First-principles data

With DFT (r2SCAN), we obtain for a neutral Co-on-Nb antisite (next to 12 Co and 4 Nb) in TaNb3Co8 (P3m1) (pure-element reservoirs, 36-atom supercell) an E_form of 0.2 eV.

Calculations on a (10-10)-oriented surface of PtAu (P63/mmc) (9.7 Å slab) with HISS (remark: doubtful) yield an electron work function of 5.5 eV.

Calculations on a (100) slab of Ti2Pd2Ag (~15 Å thick, indexed on the ordered crystal's axes, outermost Pd replaced by Au) with DFT (PBEsol) yield a D(E) averaged from about 0.2 eV below to about 0.2 eV above E_F of 1.082 states/eV per atom, a spin polarization near the Fermi level of 8.04 % and a maximum local spin moment of 0.793 μB.

Calculations on MgZr2As2 (P4/mbm) with hybrid DFT (HSE06) yield a theoretical E_g of 0.0 eV.